r²SCAN on HSE06 geometries run on wurtzite aluminum nitride (space group P63mc), technetium on the aluminum site, charge -1, spin 5/2, about C3v symmetry, nucleus: N with 4 Al at 1.89 to 1.90 Å, 3.16 Å from the atom with the most spin finished: quadrupole coupling eQVzz/h of ¹⁴N = -0.04 MHz, net spin on the atom (in its Voronoi cell) = 0.033 electrons
HSE06 hybrid DFT run on hexagonal gallium nitride, cadmium on the gallium site adjacent to cadmium on the gallium site, charge -1, spin 1/2, about Cs symmetry, nucleus: N with 3 Ga at 1.90 to 1.92 Å and 1 Cd at 2.17 Å, 3.32 Å from the atom with the most spin (remark: the sign means little, as η is near 1) finished: quadrupole coupling eQVzz/h of ¹⁴N = 0.34 MHz, field-gradient asymmetry η = 0.99